Calculated properties

Compound  System  Functional  Total spin population on the Mg atoms [electrons]  Total spin population on the N atoms [electrons]  Total spin population on the Si atoms [electrons]
β-silicon nitride  defect pair of Mg incorporated on the Si sublattice and antisite Si on the N sublattice (Mg(Si)–Si(N)), S = 1/2 center of charge -2 and roughly Cs symmetry, on the N site coordinated by 3 Si at 1.74 Å on average  HSE  0.11  0.28  0.61